First-principles data

Calculations on intermetallic ScTi2Al5 (No. 139) with r2SCAN meta-GGA yield a formation energy of -0.46 eV per atom.